* amorphous Si59Sr33Ca8 oxide: r2SCAN+rVV10 (remark: a learned potential made the glass; this method failed its lab check; its conductivities tend to be low) Allen-Feldman thermal conductivity (100 K) 0.375 W/(m K), Allen-Feldman thermal conductivity (150 K) 0.479 W/(m K), Allen-Feldman thermal conductivity (200 K) 0.548 W/(m K), Allen-Feldman thermal conductivity (250 K) 0.596 W/(m K), Allen-Feldman thermal conductivity (400 K) 0.681 W/(m K), Allen-Feldman thermal conductivity (500 K) 0.712 W/(m K)
* a-Zr0.46Hf0.24Ti0.16Lu0.14Ox: r2SCAN+rVV10 (remark: a learned potential made the glass; this method failed its lab check; its conductivities tend to be low) Allen-Feldman thermal conductivity (600 K) 1.06 W/(m K)
* a-Hf0.67Sr0.33Ox: r2SCAN+rVV10 (remark: a learned potential made the glass; this method failed its lab check; its conductivities tend to be low) Allen-Feldman thermal conductivity (100 K) 0.389 W/(m K), Allen-Feldman thermal conductivity (150 K) 0.512 W/(m K), Allen-Feldman thermal conductivity (200 K) 0.601 W/(m K), Allen-Feldman thermal conductivity (250 K) 0.664 W/(m K), Allen-Feldman thermal conductivity (400 K) 0.763 W/(m K), Allen-Feldman thermal conductivity (500 K) 0.793 W/(m K)
* a-Hf0.73Lu0.27Ox: r2SCAN+rVV10 (remark: a learned potential made the glass; this method failed its lab check; its conductivities tend to be low) Allen-Feldman thermal conductivity (100 K) 0.404 W/(m K), Allen-Feldman thermal conductivity (150 K) 0.548 W/(m K), Allen-Feldman thermal conductivity (200 K) 0.656 W/(m K), Allen-Feldman thermal conductivity (250 K) 0.735 W/(m K), Allen-Feldman thermal conductivity (400 K) 0.862 W/(m K), Allen-Feldman thermal conductivity (500 K) 0.901 W/(m K)
* a-Al0.48Ge0.4Zr0.12Ox: r2SCAN+rVV10 (remark: a learned potential made the glass; this method failed its lab check; its conductivities tend to be low) Allen-Feldman thermal conductivity (600 K) 1.16 W/(m K)
* a-Al0.78P0.12Si0.1Ox: r2SCAN+rVV10 (remark: a learned potential made the glass; this method failed its lab check; its conductivities tend to be low) Allen-Feldman thermal conductivity (600 K) 1.46 W/(m K)
* amorphous Ti53Al47 oxide: r2SCAN+rVV10 (remark: a learned potential made the glass; this method failed its lab check; its conductivities tend to be low) Allen-Feldman thermal conductivity (600 K) 1.60 W/(m K)
* a-La0.46Si0.35Ti0.19Ox: r2SCAN+rVV10 (remark: a learned potential made the glass; this method failed its lab check; its conductivities tend to be low) Allen-Feldman thermal conductivity (600 K) 0.771 W/(m K)
* amorphous silicon zirconium oxynitride (Si0.84Zr0.16O0.669N0.887): r2SCAN+rVV10 (remark: a learned potential made the glass; this method failed its lab check; its conductivities tend to be low) Allen-Feldman thermal conductivity (600 K) 1.25 W/(m K)
* amorphous Sb15Te85: r2SCAN+rVV10 (remark: a learned potential made the glass; this method failed its lab check; its conductivities tend to be low) Allen-Feldman thermal conductivity (600 K) 0.151 W/(m K)
* a-CH (atomic ratio C:H = 81:19, mass density 2.206 g cm⁻³): r2SCAN+rVV10 (remark: a learned potential made the glass; this method failed its lab check; its conductivities tend to be low) Allen-Feldman thermal conductivity (600 K) 2.28 W/(m K)
* a-Si0.65Y0.27Al0.08Ox: r2SCAN+rVV10 (remark: a learned potential made the glass; this method failed its lab check; its conductivities tend to be low) Allen-Feldman thermal conductivity (100 K) 0.397 W/(m K), Allen-Feldman thermal conductivity (150 K) 0.535 W/(m K), Allen-Feldman thermal conductivity (200 K) 0.630 W/(m K), Allen-Feldman thermal conductivity (250 K) 0.698 W/(m K), Allen-Feldman thermal conductivity (400 K) 0.819 W/(m K), Allen-Feldman thermal conductivity (500 K) 0.864 W/(m K)